Compound & Space group & Functional & Remark & Result \\
\hline
Ga3PAs2 & Cm & WC & doubtful: it includes the strain energy of another functional's geometry & E − E(Imm2 ordering) 6.556 meV/atom \\
Mg2STe & P3m1 & DFT-PBE & - & cell volume per atom 28.3 Å³ per atom \\
VWNb2O8 & C2/m & DFT-PBE & not the ground state & cell volume per atom 11.5 Å³ per atom \\
NbCr3Li2O8 & R-3m & revPBE & not the ground state & average electron effective mass 0.96 m_0 \\